DFT results

Bi<sub>2</sub>Co<sub>2</sub>Hf<sub>5</sub> (space group Cmce) by r²SCAN => calculated band gap 0.00 eV
Sn<sub>2</sub>PbCs<sub>2</sub>S<sub>4</sub> (space group C2/m) by HSE => calculated band gap 1.29 eV